Calculated properties

WC predicts that MgAuZn2 (I-4m2, no. 119) has a density of states N(E) averaged over approximately E_F ± 0.2 eV of 0.244 states/eV per atom and a mean Fermi velocity ⟨v_F⟩ of 10.71 10⁵ m/s.
GGA-PBEsol predicts that A15 Ta3Au (+1% biaxial (001) strain at constant perpendicular cell length) has a density of states N(E) averaged over approximately E_F ± 0.2 eV of 1.484 states/eV per atom, an E_strain of 5.544 meV/atom and a direction-averaged in-plane stress σ_ip (positive for tension) of 5.039 GPa.
r²SCAN gives Ta2AgGa5 (P4/mmm) a density of states N(E) averaged over approximately E_F ± 0.2 eV of 0.441 states/eV per atom.
r²SCAN predicts that Ag2Pt3Zn (P4/mmm, no. 123) has a density of states N(E) averaged over approximately E_F ± 0.2 eV of 0.368 states/eV per atom.
LDA gives ZrTiTe4 (P2/m) (remark: doubtful) a density of states N(E) averaged over approximately E_F ± 0.2 eV of 0.377 states/eV per atom.
r2SCAN+rVV10 gives TaCoIr2 (I-4m2, no. 119) a density of states N(E) averaged over approximately E_F ± 0.2 eV of 0.822 states/eV per atom and a mean Fermi velocity ⟨v_F⟩ of 2.738 10⁵ m/s.
HSE12s gives Y3Hg2Ga (P4/mmm, no. 123) (in the Y3Au2Ga lattice) a density of states N(E) averaged over approximately E_F ± 0.2 eV of 0.559 states/eV per atom.
HSE06 gives Pd2Cu3In (P-62m, no. 189) (in the Au2Cu3In lattice) a density of states N(E) averaged over approximately E_F ± 0.2 eV of 0.281 states/eV per atom.
HSEsol+SOC gives WMoRuPt (Ama2, no. 40) a density of states N(E) averaged over approximately E_F ± 0.2 eV of 0.374 states/eV per atom.
LDA predicts that GaBiS4 (Cmmm) has a density of states N(E) averaged over approximately E_F ± 0.2 eV of 0.651 states/eV per atom.
MS-B86bl gives NbMn4In (F-43m) a density of states N(E) averaged over approximately E_F ± 0.2 eV of 0.967 states/eV per atom, a spin polarisation near the Fermi level of 58.09 % and a largest atomic spin magnetic moment of 1.220 Bohr magnetons.
GGA-PBEsol predicts that Hf3WCN3 (Amm2, no. 38) has a density of states N(E) averaged over approximately E_F ± 0.2 eV of 0.324 states/eV per atom.
AM05 gives SrTaN2 (R-3m, no. 166) a density of states N(E) averaged over approximately E_F ± 0.2 eV of 0.345 states/eV per atom and a mean Fermi velocity ⟨v_F⟩ of 5.754 10⁵ m/s.
LDA gives MgLuYAl (F-43m, no. 216) a density of states N(E) averaged over approximately E_F ± 0.2 eV of 0.546 states/eV per atom, a mean Fermi velocity ⟨v_F⟩ of 3.820 10⁵ m/s, an arithmetic mean of the Voigt and Reuss shear moduli of 39.82 GPa, a Hill-averaged Young's modulus of 99.14 GPa, a C11 of 87.99 GPa and a C12 of 53.21 GPa.
HSE06 predicts that LiNiTe2 (R-3m) has a density of states N(E) averaged over approximately E_F ± 0.2 eV of 0.596 states/eV per atom and a mean Fermi velocity ⟨v_F⟩ of 4.835 10⁵ m/s.
HISS gives Pd2CuSn4 (R-3m, no. 166) (at 1 GPa) a density of states N(E) averaged over approximately E_F ± 0.2 eV of 0.269 states/eV per atom.
GGA-PBEsol gives ScSe (P63mc, no. 186) a density of states N(E) averaged over approximately E_F ± 0.2 eV of 1.745 states/eV per atom, a mean Fermi velocity ⟨v_F⟩ of 1.409 10⁵ m/s, a ħω_p (directional average) of 2.428 eV, a Drude plasma frequency for light polarized in the basal plane of 2.543 eV, an unscreened plasma frequency along c of 2.179 eV and an orientation-averaged ρλ product of 13.24 10⁻¹⁶ Ω m².
r2SCAN-L gives LiAu2Si (Fm-3m, no. 225) a density of states N(E) averaged over approximately E_F ± 0.2 eV of 0.266 states/eV per atom and a mean Fermi velocity ⟨v_F⟩ of 9.279 10⁵ m/s.
LDA predicts that Ba2Au (P-3m1, no. 164) has a density of states N(E) averaged over approximately E_F ± 0.2 eV of 0.756 states/eV per atom and a mean Fermi velocity ⟨v_F⟩ of 4.501 10⁵ m/s.
GGA-PBEsol predicts that Pt2Cu5Ni (I4/mmm, no. 139) (-2% biaxial strain parallel to (100)) (remark: doubtful: the average over energy may be far from the value at the Fermi level itself, and can even change the other way) has a density of states N(E) averaged over approximately E_F ± 0.2 eV of 0.777 states/eV per atom.
GFN1-xTB (tight binding) predicts that Si5C (I-4m2, no. 119) (+0.75% biaxial strain parallel to (001)) has a density of states N(E) averaged over approximately E_F ± 0.2 eV of 0.058 states/eV per atom, an E_strain of 1.026 meV/atom and a direction-averaged in-plane stress σ_ip (positive for tension) of 1.310 GPa.
r2SCAN+D3(BJ)-ATM gives Ba2TiNbO6 (Fm-3m, no. 225) (at 6 GPa) a density of states N(E) averaged over approximately E_F ± 0.2 eV of 0.208 states/eV per atom.
GGA-PBEsol predicts that VPd2 (Immm, no. 71) (uniaxial [001] strain of -2.4%, laterally clamped) has a density of states N(E) averaged over approximately E_F ± 0.2 eV of 0.814 states/eV per atom, a mean Fermi velocity ⟨v_F⟩ of 4.061 10⁵ m/s, an E_strain of 9.521 meV/atom and a uniaxial stress σ (positive in tension) of -9.572 GPa.
LDA predicts that MgPt (P4/mmm, no. 123) has a density of states N(E) averaged over approximately E_F ± 0.2 eV of 0.224 states/eV per atom.